DFT results

| formula | space group | system | theory | result |
|---|---|---|---|---|
| Li₂AgBiF₆ | R3 | - | PET-MAD-S 1.6+D3(BJ) (machine-learned potential) | shear modulus (VRH average) 24.54 GPa; Hill-averaged Young's modulus 62.95 GPa; elastic stiffness c11 91.28 GPa; elastic stiffness c12 40.69 GPa; elastic stiffness c13 25.77 GPa; elastic stiffness c33 73.02 GPa |
| BaPtGa₃ | I4mm | - | DFT (r2SCAN) | formation enthalpy -0.7 eV per atom |
| TaTiGe₂Si₂ | C2 | - | PET-OMAD-S (machine-learned potential) | formation enthalpy -0.5 eV per atom |
| Na3TeO4Cl | P-43m | - | DFT-PBEsol | shear modulus (VRH average) 7.75 GPa; Hill-averaged Young's modulus 21.62 GPa; elastic stiffness c11 50.99 GPa; elastic stiffness c12 25.65 GPa; elastic stiffness c44 5.52 GPa |
| Ga₃NPSb | P3m1 | P = 4 GPa | HSEsol | N(E) within ~0.2 eV of EF 0.077 states/eV per atom |
| MoNb₄CN₄ | P3m1 | - | DFT-PBEsol | bulk resistivity at room temperature 37 μΩ·cm |
| Lu₂Pd₂PBiO₂ | P4mm | - | DFT-PBEsol | cell volume per atom 18 Å³/atom |
| CaAl2Si2-type BaCd₂As₂ | - | P = 2 GPa | DFT (LDA) | cell volume per atom 25 Å³/atom |
| AgAuS | P2₁/m | - | rVV10 | conduction-band effective mass 0.14 mₑ |
| Ir₄Ga₃Zn | P4/mmm | - | PET-OMat-S (machine-learned potential) | formation enthalpy -0.4 eV per atom |
| CuHg2AlS4 | I-42m | - | DFT-PBEsol | lowest optical phonon frequency at Γ (imaginary shown as negative) 42.59 cm-1 |
| CuPt | P4/mmm | - | DFT (LDA) | lowest optical phonon frequency at Γ (imaginary shown as negative) 174.2 cm-1 |